Simulation summary

ωB97X-D3(BJ) gives the homogeneous gas reaction in which MoO2Br2 and TiCl4 swap ligands to yield MoO2BrCl and TiBrCl3 a 298 K reaction entropy at 1 bar of 17.1 J/(mol K) and a ΔZPE_rxn of 0.1 kJ mol⁻¹.

ωB97X-D3(BJ) predicts that the gas-phase reaction CoCp2 + SiCl(OSiH3)3 → CoCpCl + Si(OSiH3)3(cyclo[CHCHCHCHCH]) (second reactant: a molecular model of a chloride; surface modeled: silica) has a 298 K reaction entropy at 1 bar of 11.8 J/(mol K) and a ΔZPE_rxn of 0.6 kJ mol⁻¹.